{"compound": "vanadium tungsten oxide (V₂WO₈)", "space_group": "C2", "method": "HSE06", "calculated Eg [eV]": 2.21}
{"compound": "Te₂O₂F₄", "space_group": "P2₁/c", "method": "r2SCAN+rVV10", "crystallographic density Dx [g/cc]": 5.15, "decomposition energy ΔEd (compound minus competing phases) [meV per atom]": 35, "crystal binding energy relative to isolated atoms [eV per atom]": 3.61}